compound & symmetry & theory & remark & result & expt. \\
\hline
LuSi & Cmcm & PBEsol & - & phonon-limited resistivity at 300 K along the best direction 9.22 μΩ cm; ratio of the highest to the lowest resistivity by direction 5.43; phonon-limited resistivity at 77 K by Ziman's formula 2.54 μΩ cm; rise of the phonon-limited resistivity with temperature at 300 K 0.38 % per K; Drude lifetime of the electrons at 300 K 15.1 fs; plasma energy in PBEsol 4.18 eV & - \\
hexagonal ordered YIn0.5Al1.5 & #194 & r2SCAN, from the optical spectrum & - & plasma energy of the free electrons 3.87 eV & - \\
Ca3In2P4 & Pnnm & r2SCAN, of the electrons alone, at long wavelengths & - & refractive index 2.983; birefringence 0.093 & - \\
brucite-type ZnO2H2 & - & r2SCAN+D4 & - & calculated band gap 3.19 eV & - \\
AgTeS & P213 & r2SCAN & - & share of sunlight that a flat surface absorbs 59 %; transmittance of daylight through a film 200 nm thick 1 % & - \\
orthorhombic LiHS & #40 & HSE06 & - & calculated least direct gap 4.57 eV & - \\
tetragonal V2Y3N6 & #139 & PBEsol & - & density 5.72 g/cm³; states at Fermi level 0.22 per eV per atom & - \\
orthorhombic LuRbF4 & #63 & r2SCAN & - & energy of formation -3.90 eV/atom & - \\
rhombohedral Th2CN & #166 & r2SCAN & - & mean linear thermal expansion at 300 K in the full quasi-harmonic approximation by r2SCAN 6.5 10⁻⁶/K; share of the other modes' expansion at 300 K that stiffening modes cancel, by r2SCAN 0.0 % & - \\
orthorhombic InYBaTe3 & #44 & PBE & - & net moment 0.00 μB/atom & - \\
hexagonal ZnLaGe & #187 & r2SCAN & - & energy of formation -0.79 eV/atom & - \\
rhombohedral SnSbSe2Cl & #160 & HSE06 & - & calculated least direct gap 1.21 eV & - \\
orthorhombic TiNF & #57 & r2SCAN+rVV10 & - & static permittivity 37.3 & - \\
rhombohedral ordered Cs1.5Na1.5As & #166 & r2SCAN+rVV10 & - & volume 39.6 Å³/atom & - \\
SrSnP & P4/nmm & r2SCAN, for the best-conducting or the mean polarisation & above a zero of ε1 at 1.22 eV that is too damped to count & energy of the lowest plasmon for the best-conducting or the mean polarisation 12.59 eV & - \\
cotunnite-type ThS2 & - & r2SCAN & - & density 7.24 g/cm³; energy above competing phases 13 meV/atom; cohesive energy 6.25 eV/atom & density 7.234 g/cm³ (C23), cohesive energy 6.15 eV per atom (heats of formation) \\